Zr6Ga2Al (P-62m), (10-10) surface, 13.0 Å film by HSE06 => calculated bandgap 0.0 eV
MgCa4Sr (P4/mmm) by r2SCAN+SOC => calculated bandgap 0.0 eV